r2SCAN+rVV10 predicts that the reaction Al(CH3COO)3* → Al(CH3COO)3(g) at the added Al atom (originally bonded to 5 F) on α-AlF3 (01-12) surface with one additional AlF3 unit on it (1.92 nm² cell) (remark: not checked against measurements; a state is an ion pair, not a neutral adsorbed molecule; a state may be metastable) has an energy to desorb the etch product of 4.25 eV. ωB97M-V//r2SCAN+rVV10 predicts that the reaction CaBr2* → Ca vacancy + CaBr2(g) at a top Ca atom (originally bonded to 7 F) on CaF2(111) (1.52 nm² cell) (remark: not checked against measurements; a state may be metastable) has an energy to desorb the etch product of 6.34 eV. r2SCAN+rVV10 predicts that the reaction Zr(CH3CN)* + 4 F* → Zr vacancy + ZrF4(CH3CN)(g) at a top Zr atom (originally bonded to 6 F; already out on the surface, 6.4 Å from its lattice site) on fluorinated monoclinic ZrO2(-111), with 18.0 F per nm² (in a rebuilt form of the surface, 1.33 nm² cell) (remark: not checked against measurements; includes a rearrangement of the surface; the surface has many rebuilt forms, and lower ones may exist; the surface is metastable, as it has a lower form) has an energy to desorb the etch product of 3.23 eV. r2SCAN+rVV10 predicts that the reaction HfI* + 3 F* → Hf vacancy + HfF3I(g) at a top Hf atom (originally bonded to 6 F) on amorphous HfOF2 (a-HfOF2) (1.39 nm² cell) (remark: not checked against measurements; one site of one small amorphous model) has an energy to desorb the etch product of 2.83 eV.